Simulation summary

[r²SCAN] LiAsTeO₆ (P-31c, #163): largest principal value of the r2SCAN BTE lattice thermal conductivity tensor at room temperature = 11.54 W m-1 K-1
[r2SCAN+rVV10] Cu2MgSnTe4 (I-42m): largest principal value of the r2SCAN BTE lattice thermal conductivity tensor at room temperature = 6.43 W m-1 K-1, increase in lattice thermal conductivity on isotopic purification at room temperature (dispersion-corrected r2SCAN) = 1.66 %
[r2SCAN+rVV10] NaMg4P3 (R-3m): largest principal value of the r2SCAN BTE lattice thermal conductivity tensor at room temperature = 3.41 W m-1 K-1
[r2SCAN+rVV10] Cd₃Te₂S (Cmc2₁, #36), temperature: 300: largest principal value of the r2SCAN BTE lattice thermal conductivity tensor at room temperature = 3.17 W m-1 K-1, average LTC at room temperature excluding isotope scattering, from r2SCAN Boltzmann transport calculations = 2.99 W m-1 K-1, proportion of heat-carrying phonon scattering due to four-phonon interactions in an r2SCAN BTE calculation at room temperature = 27.6 %, phonon mean free path at which the normalized cumulative κ_L reaches 0.5 (BTE with r2SCAN, T = 300 K) = 141.8 nm, κ_L along a at room temperature (BTE, r2SCAN) = 2.85 W m-1 K-1, κ_L along b at room temperature (r2SCAN, phonon BTE) = 2.87 W m-1 K-1
[r2SCAN+rVV10] PtCuBiS₃ (P2₁2₁2₁, #19): largest principal value of the r2SCAN BTE lattice thermal conductivity tensor at room temperature = 3.55 W m-1 K-1
[r2SCAN+rVV10] GaInAg₂Te₄ (I-4, #82): largest principal value of the r2SCAN BTE lattice thermal conductivity tensor at room temperature = 1.50 W m-1 K-1
[r²SCAN] Cu2BeGeS4 (I-4), temperature: 300: largest principal value of the r2SCAN BTE lattice thermal conductivity tensor at room temperature = 8.29 W m-1 K-1, average LTC at room temperature excluding isotope scattering, from r2SCAN Boltzmann transport calculations = 8.32 W m-1 K-1, proportion of heat-carrying phonon scattering due to four-phonon interactions in an r2SCAN BTE calculation at room temperature = 11.9 %, phonon mean free path at which the normalized cumulative κ_L reaches 0.5 (BTE with r2SCAN, T = 300 K) = 160.6 nm, κ_L along a at room temperature (BTE, r2SCAN) = 8.24 W m-1 K-1, κ_L along b at room temperature (r2SCAN, phonon BTE) = 8.24 W m-1 K-1
[r²SCAN] ordered Sc₂Se₀.₅S₂.₅ (C2/m, #12): largest principal value of the r2SCAN BTE lattice thermal conductivity tensor at room temperature = 8.29 W m-1 K-1
[r2SCAN+rVV10] B1 magnesium oxide, temperature: 300: largest principal value of the r2SCAN BTE lattice thermal conductivity tensor at room temperature = 62.68 W m-1 K-1, average LTC at room temperature excluding isotope scattering, from r2SCAN Boltzmann transport calculations = 72.31 W m-1 K-1, proportion of heat-carrying phonon scattering due to four-phonon interactions in an r2SCAN BTE calculation at room temperature = 9.9 %, phonon mean free path at which the normalized cumulative κ_L reaches 0.5 (BTE with r2SCAN, T = 300 K) = 44.5 nm, κ_L along a at room temperature (BTE, r2SCAN) = 62.68 W m-1 K-1, κ_L along b at room temperature (r2SCAN, phonon BTE) = 62.68 W m-1 K-1; vs measured: thermal conductivity = 40 W/(m K) (298 K)
[r²SCAN] Hf₇Sr₂O₁₆ (R-3, #148): largest principal value of the r2SCAN BTE lattice thermal conductivity tensor at room temperature = 6.62 W m-1 K-1
[r²SCAN] K₂SiAs₂ (Ibam, #72): largest principal value of the r2SCAN BTE lattice thermal conductivity tensor at room temperature = 2.79 W m-1 K-1, κ_L/κ_L,bulk for a grain size of 50 nm (r2SCAN, 300 K) = 68.2 %
[r²SCAN] theta-alumina, temperature: 300, grain: 20: largest principal value of the r2SCAN BTE lattice thermal conductivity tensor at room temperature = 49.64 W m-1 K-1, average LTC at room temperature excluding isotope scattering, from r2SCAN Boltzmann transport calculations = 37.92 W m-1 K-1, proportion of heat-carrying phonon scattering due to four-phonon interactions in an r2SCAN BTE calculation at room temperature = 3.3 %, phonon mean free path at which the normalized cumulative κ_L reaches 0.5 (BTE with r2SCAN, T = 300 K) = 51.7 nm, κ_L along a at room temperature (BTE, r2SCAN) = 28.26 W m-1 K-1, κ_L along b at room temperature (r2SCAN, phonon BTE) = 49.64 W m-1 K-1; vs measured: Al2O3 (corundum, R-3c): thermal conductivity = 0.3 W/(cm K), or 30 W/(m K) (in the basal plane, 298 K)
[r²SCAN] AlMg₃₀CuO₃₂ (P4/mmm, #123): largest principal value of the r2SCAN BTE lattice thermal conductivity tensor at room temperature = 20.41 W m-1 K-1
[r²SCAN] lithium aluminum selenide (LiAlSe₂) (Pna2₁, #33): largest principal value of the r2SCAN BTE lattice thermal conductivity tensor at room temperature = 9.85 W m-1 K-1
[r²SCAN] Mg₃CaGeN₄ (I4₁/a, #88): largest principal value of the r2SCAN BTE lattice thermal conductivity tensor at room temperature = 4.66 W m-1 K-1
[r²SCAN] 3R-ScAgO₂: largest principal value of the r2SCAN BTE lattice thermal conductivity tensor at room temperature = 27.54 W m-1 K-1, lattice thermal conductivity enhancement on isotopic purification at room temperature (r2SCAN) = 0.57 %